Computed values

RPBE//rev-vdW-DF2 run on reaction Ru(CH2CHCHCH2)(PhEt)* → Ru(cyclo[C(CHCH3)CHCHCHCHCH])(CH2CHCHCH2)* + H* on Ru(10-11), PhEt: ethylbenzene (remark: this method puts whole depositions too far uphill; a bond is so stretched that an adsorbate may be little more than its pieces) finished: reaction energy with each species adsorbed separately = -0.40 eV
rev-vdW-DF2//r2SCAN+rVV10 run on clean Mo(110) surface, reaction RuCpEt(CO)2 → C9H9O2Ru* + H* (by C-H scission; RuCpEt(CO)2 = dicarbonyl(cyclopentadienyl)(ethyl)ruthenium), simulation cell cross-section 1.12 nm² (remark: not checked against measurements) finished: reaction energy with the products still adsorbed, referenced to the separated reactants = -4.46 eV